* ferroelectric lithium niobate, bromine-on-oxygen substitution (BrO): HSE06 (remark: a further charge may be stable; a lower state may be missing; this method missed its lab check) most positive stable charge state 7 e, lower end of the stable charge-state range -1 e
* a-SiO2 with F at an areal density of 4.1 × 10¹⁴ cm⁻², etch step (*O)3SiF + HF(g) → (*O)2SiF2 + *OH (HF breaking the Si-O back bond), 1.45 nm² slab cell, reaction at the Si with starting bonds of 1.56 Å to F and 1.61, 1.62 and 1.64 Å to O, of which the 1.64 Å one is cleaved: transition-state theory on r2SCAN+rVV10 (remark: this method missed its lab check on barriers; one patch of a glass that a learned potential made; one site of one small amorphous model; the surface is metastable, as it has a lower form) log10 of the reaction rate per free site in s⁻¹ from the gas phase at 1 Torr and 25 °C -12.4, log10 of the reaction rate per free site in s⁻¹ from the gas phase at 1 Torr and 250 °C -6.1, log10 of the reaction rate per free site in s⁻¹ from the gas phase at 1 Torr and 600 °C -2.6, base-10 logarithm of the first-order rate constant in s⁻¹ for reaction of the adsorbed reactant at 25 °C -7.9, base-10 logarithm of the first-order rate constant in s⁻¹ for reaction of the adsorbed reactant at 250 °C 0.4, base-10 logarithm of the first-order rate constant in s⁻¹ for reaction of the adsorbed reactant at 600 °C 4.8
* a free-standing (101) film of 6 cation layers cut from tetragonal (P42/nmc) ZrO2, indexed on a 3.6 × 3.6 × 5.2 Å cell, bare, doped with 2 Nd for Zr and 1 O vacancy per 45 Å² cell, dopants in the second cation layer: r2SCAN+rVV10 (remark: not checked against measurements) mean CN_eff(Nd) 7.7, avg. bond length (Nd) 2.396 Å, mean Bader charge q_B of neodymium 2.17 e, shortest interatomic distance d(Nd–Nd) 3.60 Å, shortest Nd–V_O distance 4.03 Å, bond-vector change averaged over bonds far from the dopants 0.04 Å
* 3C-SiC (space group F-43m) doped with 1.5×10²¹ cm⁻³ Mn occupying 3.12% of the Si sites, periodically repeated neutral dopants, lattice constants fixed at the undoped r2SCAN values, no SOC: HSE06 on r2SCAN geometries (remark: not checked against measurements) calculated energy gap of the pure host crystal 2.223 eV
* cubic diamond (carbon), substitutional titanium (TiC), charge +1, spin 1/2, about C1 symmetry, nucleus: Ti with 12 C at 1.81 to 2.61 Å, part of the defect and with the most spin: HSE06 Voronoi atomic spin population ρ 0.200 electrons, net s-electron spin within the atom's projector augmented-wave sphere 0.002 electrons, p-projected spin magnetization within the atom's PAW sphere 0.027 electrons, d contribution to the site's PAW-sphere spin magnetisation 0.230 electrons
* a-In–Ga–Zn–O with cation ratio In:Ga:Zn = 2:3:1, In atom (bonded to 5 O; to 6 O without the defect; 2.85 Å from the defect) at interstitial H (charge +1; as a hydroxyl; nearest metals Ga at 2.5 Å, In at 2.7 Å, In at 2.9 Å, Zn at 3.1 Å and Ga at 3.1 Å): r2SCAN (remark: such values missed their lab check, which had only other elements; a learned potential made the glass) C_Q(¹¹⁵In) 281 MHz, EFG asymmetry parameter η 0.45
* reaction CH4* → CH3* + H* on Ru/Si-terminated CsCl-type RuSi(110) precovered with 8.2 CH3 per nm², surface cell area 0.97 nm²: harmonic transition-state theory on rev-vdW-DF2 (remark: this method missed its lab check on clean surfaces' barriers; the surface itself rearranges; the layer rearranges into a higher form than its reference, and a lower one may exist; the barrier may be too high, as the path starts above the reactants' lowest state) lg(k_rev/s⁻¹) at 300 °C, site-normalised, unit coverages 9.5
* β-Si3N4(0001) with 6.0 NH2 and 6.0 NH per nm², reaction N-H* + HfI4 → N-HfI3* + HI (first ligand exchange), 1.50 nm² cell: r2SCAN+rVV10 ΔE_ZPE of the intrinsic activation barrier (adsorbed state → TS) -0.02 eV, ZPE shift of the initial-state adsorption energy (before reaction) 0.02 eV
* corundum (aluminum oxide), silver interstitial defect (Ag_{i}), charge +2, spin 1/2, about Ci symmetry, nucleus: O with 4 Al at 1.85 to 1.98 Å, 4.63 Å from the atom with the most spin, mean of 2 alike: DD-PBE0 on HSE06 geometries isotropic hyperfine interaction with the oxygen-17 nucleus -2.09 MHz, ¹⁷O anisotropic hfi parameter (A∥ − a)/2 -1.00 MHz, nuclear quadrupole coupling constant of ¹⁷O 2.39 MHz, Voronoi atomic spin population ρ 0.005 electrons
* Pt(111)-supported Ta3 cluster, putative global minimum, unreacted with the surface: RPBE (remark: the same calculation in r2SCAN+rVV10 missed its lab check; rests on an intact structure that is metastable against reacting with the surface) E_b = [n E_adatom/slab − E_cluster/slab − (n − 1) E_slab]/n -0.57 eV, dissociation energy for loss of one atom as an isolated adatom -0.76 eV, per-atom energy with the bulk metal as zero 0.58 eV, per-atom atomisation energy of the adsorbed cluster into gas-phase atoms, leaving the clean slab 6.89 eV
* gas-phase dissociation ScH(NMe2)2 → ScH(NMe2) + NMe2: r2SCAN-D4//ωB97X-D3(BJ) (remark: not checked against measurements) BDE(0 K) 3.68 eV
* S-covered Al(100) at a coverage of 18.9 S atoms/nm², starting from the clean surface, reaction 1/2 S2(g) → S(surface), 1.27 nm² surface cell: RPBE//r2SCAN+rVV10 (remark: r2SCAN+rVV10 missed its lab check; a rebuilt layer, which a real surface needn't reach) mean reaction energy between zero coverage and this coverage -2.10 eV, mean differential reaction energy over the coverage step from 12.6 per nm² to this coverage -2.05 eV
* a-In–Ga–Zn–O with cation ratio In:Ga:Zn = 2:1:1, In atom (bonded to 5 O and 1 H; to 6 O without the defect; 1.93 Å from the defect) at an O vacancy holding two H (charge 0; as two H on metals; the missing O was bonded to 3 In; nearest metals In at 1.9 Å, In at 2.1 Å, In at 2.3 Å, In at 3.1 Å and Ga at 3.4 Å): LAK on r2SCAN geometries (remark: such values missed their lab check, which had only other elements; a learned potential made the glass) C_Q(¹¹⁵In) -101 MHz
* monoclinic hafnia (No. 14), erbium-on-hafnium substitution (ErHf), -1 charge state, 1 × 10²⁰ defects per cm³, excluding scattering by free carriers, isotropic average: r2SCAN + T-matrix and Boltzmann transport (remark: this method missed its lab check on dopants that give free carriers; the defect's scattering is probably a little low; the host's anharmonic force constants fit less well than usual) LTC at 300 K with the defect modelled solely by changes in interatomic force constants 12.6 W m⁻¹ K⁻¹
* a-TeO2, reaction Te-O + HF → Te-F + H-O of one molecule with one Te-O bond, for cleavage of one 1.89 Å bond selected for a low transition-state energy, where the attacked Te has 4 O neighbors and the departing O has 2 Te neighbors, with an Te–O–Te angle of 107°: PBE0-D3(BJ) on r2SCAN+rVV10 geometries (remark: barely checked against measurements; a learned potential made the glass; probably about 0.2 eV too low, to judge by coupled cluster on molecules; the highest of 3 saddles) transition state energy E_TS (referenced to the free gas and pristine glass) -0.14 eV, ΔE‡ relative to the molecule's lowest minimum beside the bond 0.61 eV
* palladium silicide (No. 189), interstitial titanium (Ti_{i}) diffusion: r2SCAN Bader charge of Ti in the lowest-energy configuration 1.40 e, magnetic moment of Ti in the lowest-energy state 0 Bohr magnetons, relaxation volume in the lowest-energy state 18.0 Å3, closest Ti-Pd contact in the lowest-energy structure 2.46 Å, closest Ti-Si contact in the lowest-energy structure 2.58 Å
* a-SiO2 with OH:Si = 1:6 (Si36O75H6 cell), reaction Si-O + CH3OH → Si-OCH3 + H-O of one molecule with one Si-O bond, for cleavage of one 1.63 Å bond selected for a low transition-state energy, where the attacked Si has 4 O neighbors and the departing O has 2 Si neighbors, with an Si–O–Si angle of 138°: r2SCAN+rVV10 (remark: the glass is a bond-switching model) zero-point energy correction to the pre-reaction complex energy (relative to the free gas and the empty glass) 0.09 eV, zero-point energy correction to the transition-state energy relative to the free gas and the empty glass -0.04 eV, ZPE-corrected minus uncorrected reaction energy (both measured from the free gas and the empty glass) 0.06 eV
* a shorted capacitor of polar (Pca21) Hf0.5Zr0.5O2 (001) between Ti-ended TiN(111) electrodes, 8 cation planes thick, ordered alloy, rock-salt TiN strained to fit the film, single domain, polarization counted from cubic fluorite, with Ge in place of all the outermost cations at its top interface, polarized toward the top interface: PBEsol on r2SCAN+rVV10 geometries (remark: the same calculation in HSE06 missed its lab check; an interface reacted) Φ_n (P pointing away from the interface) 0.85 eV, Schottky barrier for electrons Φ_Bn (P toward the contact) 1.54 eV, φ_Bp at the interface where P points from the electrode into the film 3.23 eV, depth of the valence-band maximum below the electrode Fermi level (P toward the interface) 2.54 eV
* clean cobalt (0001) surface, ordered monolayer of the carboxylic acid C8H8O2 (R-COOH → RCOO* + ½ H2, R = benzyl), grafting density 3.17 molecules/nm², 1 per simulation cell: r2SCAN+rVV10 on rev-vdW-DF2 geometries (remark: not checked against measurements; uncertain by about 0.2 μB) adsorption-induced change in the spin magnetic moment of the ferromagnetic slab 0.4 μB per molecule
* Mo(110) surface with a 1/2 ML (2×1) oxygen overlayer in threefold sites, C atom (bonded to 2 F, and to 2 Mo of the surface) of intact adsorbed CF2, at a coverage of 0.89/nm²: r2SCAN ΔSCF on r2SCAN+rVV10 geometries (remark: not checked against measurements) C 1s BE shift from C with 2 bonded F neighbors in CF2 vapor (WF of the adsorbate-free surface added) -7.09 eV, initial-state C 1s binding energy shift (vs. C bound to 2 F in gaseous CF2, work function of the adsorbate-free surface added) -1.25 eV, final-state (FS) term of the C 1s CLS (ref. C bound to 2 F in CF2 gas, adsorbate-free surface WF added) -5.84 eV
* indium zinc oxide (amorphous, 1 In per 5 Zn), Zn atom (bonded to 4 O; 1.98 Å from the defect) at an O vacancy with one H 4.0 Å away (charge -1; as H on metal; the missing O was bonded to 4 Zn; the metals nearest to the vacant site are In at 1.9 Å, Zn at 2.0 Å, Zn at 2.0 Å, Zn at 2.0 Å and In at 3.2 Å): HSE06 on r2SCAN geometries (remark: such values missed their lab check; a learned potential made the glass; it may ionize in a larger cell; metals trap two of the electrons, and in HSE06 such forms are almost never as stable as charge +1) ⁶⁷Zn quadrupole coupling constant (C_Q) -16.1 MHz
* pristine Rh(111), band of the antisymmetric deformation of CH3 bonded to two Rh (mixed with the umbrella of CH3 bonded to two Rh; the higher in wavenumber of 2 such; one mode per cell) at the reacting site after the step AlMe3 → AlMe2* + Me*, cell area 1.0 nm²: rev-vdW-DF2 (remark: such values missed their lab check in r2SCAN+rVV10; the product may have lower forms) harmonic vibrational frequency 1439 cm⁻¹
* the reaction TiCp2* → Ti(cyclo[CCHCHCHCH])(Cp)* + H* on Si-terminated C49-TiSi2(021) (axes a < c < b): optB88-vdW//rev-vdW-DF2 (remark: this method puts whole depositions too far uphill; the surface itself rearranges) ΔE_rxn (species adsorbed separately) -1.01 eV
* reaction Al(CH3)3* → Al(CH3)2* + CH3* on Al-terminated γ-TiAl(110) precovered with 4.4 N(CH3)2 per nm², surface cell area 1.37 nm²: harmonic transition-state theory on rev-vdW-DF2 (remark: this method missed its lab check on clean surfaces' barriers; the saddle has no imaginary mode on a rigid slab; the layer rearranges into a higher form than its reference, and a lower one may exist) log10 of the reactive sticking probability at 300 °C, assuming no blocking by the layer -16.3
* ordered In0.75Al0.25As (No. 215), silver interstitial defect (Ag_{i}), atomically ordered alloy: r2SCAN+rVV10 with HSE06 band edges (remark: a lower state may be missing) most positive stable charge state 1 e, lower end of the stable charge-state range 0.00 e
* bimolecular gas-phase insertion step SiF2 + HfI4 → Hf(SiF2I)I3: ωB97X-D3(BJ) (remark: the bond is only partly broken in the product) Δ_rS(298 K, 1 bar) -150.2 J/(mol K), ΔZPE_rxn 5.4 kJ mol⁻¹
* MgZn7Se8 (F-43m), interstitial Mo, an ordered alloy: r2SCAN (remark: the spin is unsure; a lower state may be missing) unpaired electron count at charge +3 3, unpaired electron count at charge +2 2, unpaired electron count at charge +1 1, unpaired electron count at charge 0 0.0, Mo local moment for q = +3 (PAW sphere) 2.42 Bohr magnetons, Mo local moment for q = +2 (PAW sphere) 1.64 Bohr magnetons
* gaseous Se(SH)2, name: bis(sulfanyl)selenium: binary-encounter-Bethe (BEB) theory on G0W0 levels//ωB97X-D3(BJ) (remark: not checked against measurements) electron energy at which the ionization cross section peaks 58 eV
* rhombohedral AlLaO3 (R-3c, no. 167), bismuth-for-aluminum substitution, overall spin moment 0 μB when the defect charge is +2, 1 μB when it is +1: HISS (remark: one charge is never the lowest (negative U)) configuration coordinate displacement ΔQ for the +2/+1 transition 1.53 amu^½ Å, largest atom displacement on changing charge state, +2/+1 0.10 Å
* diamond cubic silicon (No. 227), gold-tin pair (AuSi–SnSi), most stable geometry for each charge state: DD-r2SCAN (remark: the spin is unsure) minimum eigenvalue of the elastic dipole tensor P(q = -1), electron chemical potential at the VBM (positive for a defect that expands the host) -3.0 eV, P_2 (principal elastic dipole components ordered P_1 ≤ P_2 ≤ P_3, positive = expansive), q = -1, E_F = E_VBM 13.5 eV, largest principal elastic dipole component, q = -1, Fermi level referenced to and set at the VBM (positive sign for lattice dilation) 14.3 eV
* amorphous Si2N2O with 1.7 NH2, 3.4 OH and 3.4 NH per nm², after adsorbing 5.1 HF per nm², 1.18 nm² surface cell: r2SCAN+rVV10 (remark: a rebuilt layer, which a real surface needn't reach; one patch of a glass that a learned potential made; the starting surface has a lower form) ΔV_vac relative to the unmodified surface, referenced to the bulk-like potential in the slab interior 0.10 eV
* ionizing electron–CuCl(PF3) collision in the gas phase that yields the CuCl cation, a neutral PF3 fragment and 2 free electrons: CCSD(T)//ωB97X-D3(BJ) (remark: not checked against measurements) thermodynamic threshold (T = 0 K) 11.88 eV